## the reaction Rh(CH2CHCH2)3* + O* → Rh(CH2CHCH2)2* + CH2CHCH2O* on Rh(111) precovered with 5.7 CO per nm², 1.57 nm² cell
rev-vdW-DF2 results
remark: the barrier may be too low, as DFT didn't follow the whole path; DFT didn't follow the whole path
Rh-C separation at the saddle point for the dissociating bond: 2.94 angstrom
dTS(C-O), forming bond: 1.95 angstrom
magnitude of the imaginary vibrational wavenumber at the saddle point, slab kept rigid: 480 cm-1
net Bader charge on the adsorbate in the activated complex: 0.07 e
ZPE(TS) − ZPE(reactant state): -0.06 eV